First-principles data

homogeneous gas reaction in which MoO₂(C₂H₅)Cl and Zn(C₂H₅)₂ swap ligands to yield MoO₂(C₂H₅)₂ and Zn(C₂H₅)Cl by ωB97X-D3(BJ) => ΔS_r(T = 298 K, P = 1 bar) -11.6 J/(mol K), vibrational zero-point term in Δ_rH 0.1 kJ mol⁻¹
insertion reaction SiBr₄ + SiF₂ → SiBr₃SiBrF₂ in the gas phase by ωB97X-D3(BJ) => ΔS_r(T = 298 K, P = 1 bar) -153.4 J/(mol K), vibrational zero-point term in Δ_rH 7.4 kJ mol⁻¹
the gas-phase ligand exchange BH2CH3 + SiH4 → BH3 + SiH3CH3 by ωB97X-D3(BJ) => ΔS_r(T = 298 K, P = 1 bar) -8.8 J/(mol K), vibrational zero-point term in Δ_rH 0.7 kJ mol⁻¹
gas-phase formation of TaH₄Br and HBr from TaH₃Br₂ and H₂ by protonolysis by ωB97X-D3(BJ) => ΔS_r(T = 298 K, P = 1 bar) 28.8 J/(mol K), vibrational zero-point term in Δ_rH -0.5 kJ mol⁻¹
vapor-phase protonolysis of Hf(N(CH₃)₂)4 with HCOOH, yielding Hf(N(CH₃)₂)3(HCOO) + HN(CH₃)₂ by ωB97X-D3(BJ) => ΔS_r(T = 298 K, P = 1 bar) -14.1 J/(mol K), vibrational zero-point term in Δ_rH 7.1 kJ mol⁻¹
the gas-phase reaction [TaMe5]2 → 2 TaMe5 by PBE0-D3(BJ) (remark: not checked against measurements; the dimer is a loose pair) => reaction entropy change at 298 K, 1 bar 155 J/(mol K)
the gas-phase ligand exchange WOF4 + GeH4 → WH(O)F3 + GeH3F by ωB97X-D3(BJ) => ΔS_r(T = 298 K, P = 1 bar) 30.0 J/(mol K), vibrational zero-point term in Δ_rH 2.8 kJ mol⁻¹
gas-phase oxidative addition Rh(EtCp) + GeH4 → RhH(EtCp)(GeH3) by ωB97X-D3(BJ) (remark: a species has a lower isomer) => ΔS_r(T = 298 K, P = 1 bar) -162.9 J/(mol K), vibrational zero-point term in Δ_rH 8.1 kJ mol⁻¹
gas-phase reaction Sn(C5Me5)2 → Sn(C5Me5) + C5Me5 by PBE0-D3(BJ) (remark: not checked against measurements) => reaction entropy change at 298 K, 1 bar 190 J/(mol K)
gas-phase Mo(N(CH₃)₂)4 + HI → Mo(N(CH₃)₂)3I + HN(CH₃)₂ by ωB97X-D3(BJ) => ΔS_r(T = 298 K, P = 1 bar) 41.2 J/(mol K), vibrational zero-point term in Δ_rH 17.4 kJ mol⁻¹
gas-phase oxidative addition IrCp + HI → IrHCpI by ωB97X-D3(BJ) => ΔS_r(T = 298 K, P = 1 bar) -168.2 J/(mol K), vibrational zero-point term in Δ_rH 14.9 kJ mol⁻¹
gas-phase formation of SiF₃OOH and HF from SiF₄ and H₂O₂ by protonolysis by ωB97X-D3(BJ) => ΔS_r(T = 298 K, P = 1 bar) 3.9 J/(mol K), vibrational zero-point term in Δ_rH -5.9 kJ mol⁻¹